r²SCAN+rVV10 gives hexagonal HfBeB (No. 194) a ρ_calc of 9.83 g/cm³, a cohesive energy of the solid of 6.28 eV per atom and a DOS at E_F of 0.314 per eV per atom.
r²SCAN+rVV10 predicts that tetragonal Zn2SbI (No. 115) has a ρ_calc of 5.21 g/cm³, an E_hull (compound itself excluded from the hull) of 45 meV/atom and a cohesive energy of the solid of 2.14 eV per atom.
r²SCAN+rVV10 gives tetragonal PbS2 (No. 140) a ρ_calc of 6.42 g/cm³, an E_hull (compound itself excluded from the hull) of 27 meV/atom and a cohesive energy of the solid of 3.51 eV per atom.
r2SCAN gives trigonal Li2CuNbS4 (No. 144) a ρ_calc of 2.50 g/cm³, an E_hull (compound itself excluded from the hull) of 36 meV/atom and a cohesive energy of the solid of 4.27 eV per atom.
r²SCAN+rVV10 predicts that tetragonal Cs2PtAt6 (No. 139) has a ρ_calc of 7.39 g/cm³ and an E_hull (compound itself excluded from the hull) of 28 meV/atom.
r2SCAN predicts that monoclinic KY(CO3)2 (No. 15) has a ρ_calc of 3.08 g/cm³ and a cohesive energy of the solid of 5.97 eV per atom.
r2SCAN predicts that NaPt3B2 (P6/mmm) has a ρ_calc of 12.82 g/cm³, an E_hull (compound itself excluded from the hull) of 78 meV/atom, a cohesive energy of the solid of 5.46 eV per atom and a DOS at E_F of 0.23 per eV per atom.
r2SCAN predicts that orthorhombic V3Sn (No. 63) has a ρ_calc of 7.28 g/cm³, an E_hull (compound itself excluded from the hull) of 33 meV/atom, a cohesive energy of the solid of 4.43 eV per atom and a DOS at E_F of 0.77 per eV per atom.
r2SCAN gives rhombohedral KScS2 (No. 166) a ρ_calc of 2.67 g/cm³, an E_hull (compound itself excluded from the hull) of -87 meV/atom and a cohesive energy of the solid of 4.73 eV per atom.
Measurements on CaBe2Ge2 (P4/nmm) find a density of 4.21 g/cm³ (CaBe2Ge2 type, X-ray diffraction). r2SCAN gives tetragonal CaBe2Ge2 (No. 129) a ρ_calc of 4.26 g/cm³, an E_hull (compound itself excluded from the hull) of 28 meV/atom, a cohesive energy of the solid of 3.80 eV per atom and a DOS at E_F of 0.14 per eV per atom.
r²SCAN+rVV10 predicts that rhombohedral CsLiMoO4 (No. 146) has a ρ_calc of 3.60 g/cm³, an E_hull (compound itself excluded from the hull) of -8 meV/atom and a cohesive energy of the solid of 5.17 eV per atom.
r²SCAN+rVV10 gives orthorhombic Na2LiAuTe2 (No. 72) a ρ_calc of 4.95 g/cm³, an E_hull (compound itself excluded from the hull) of 44 meV/atom and a cohesive energy of the solid of 2.95 eV per atom.